DFT (r2SCAN) gives MoCoNi₆ in Amm2 a Bader partial charge averaged over Mo sites of 0.74 e, a Bader partial charge averaged over Co sites of 0.06 e and a Bader partial charge averaged over Ni sites of -0.13 e.

DFT (r2SCAN) predicts that FeGe2 in Fm-3m has a C11 of 103 GPa, a C12 of 71.9 GPa and a C44 of 37.0 GPa.